Simulation summary

initially bare amorphous Al2O3, after replacing 9.9 O per nm² by S, 1.11 nm² cell by HSE06//r²SCAN+rVV10 (remark: a rebuilt layer, which a real surface needn't reach; one patch of a glass that a learned potential made; the slab may be too thin) -> ΔV_vac relative to the unmodified surface, referenced to the bulk-like potential in the slab interior 1.90 eV
Ge(100)-(2×1), with one H on each dimer atom, after adsorbing 4.7 HCl per nm², 1.28 nm² cell by RPBE//r²SCAN+rVV10 (remark: a rebuilt layer, which a real surface needn't reach; r2SCAN+rVV10 missed its lab check on level shifts) -> ΔV_vac relative to the unmodified surface, referenced to the bulk-like potential in the slab interior 0.98 eV